Al2CaS2Se2 (Cccm) / HSE06 / calculated max. energy gap near EF: 4.326 eV / calculated E_LUMO − E_HOMO: 4.326 eV
Be2SSe (P-4m2) / HSE12 / calculated max. energy gap near EF: 3.717 eV / calculated E_LUMO − E_HOMO: 3.717 eV
Pb2GeBr6 (P-31m), Sb on the Pb site, 1 in every 6 substituted / r2SCAN (remark: doubtful: the cell's symmetry or starting geometry may have kept it from a lower structure) / calculated max. energy gap near EF: 1.635 eV / calculated E_LUMO − E_HOMO: 0.367 eV
RbCs3Br4 (I4/mmm), Ba on the Rb site, 1 in every 5 substituted / PBEsol / calculated max. energy gap near EF: 4.121 eV / calculated E_LUMO − E_HOMO: 0.000 eV
Si7C (I-42m) / SCAN / calculated max. energy gap near EF: 0.618 eV / calculated E_LUMO − E_HOMO: 0.618 eV
ZnBr2 (I-42d), Ga substituting for Zn, 1 in 10 / r2SCAN / calculated max. energy gap near EF: 2.155 eV / calculated E_LUMO − E_HOMO: 0.565 eV
YP5 (P2_1/m), Hf on the Y site, 1 in every 6 substituted / r2SCAN / calculated max. energy gap near EF: 0.346 eV / calculated E_LUMO − E_HOMO: 0.000 eV
Hf4ZrS10 (P-3m1), Ta substituting for Hf (site 2 of 2), 1 in 12 / DD-r²SCANH / calculated max. energy gap near EF: 1.057 eV / calculated E_LUMO − E_HOMO: 0.000 eV